Simulation summary

AgLi2Br3 (010) (No. 12), film thickness 18.0 Å
functional: PBE+D3
ionization potential (IP): 5.72 eV

BiSbSe3 (100) (No. 62), film thickness 17.4 Å
functional: DFT (PBEsol)
ionization potential (IP): 5.25 eV

WMoSe4, sheet
functional: DFT-LDA
ionization potential (IP): 5.47 eV

Ga2TeSe (R3m), sheet, 3 layers
functional: HSE06@PBE
remark: doubtful
ionization potential (IP): 4.80 eV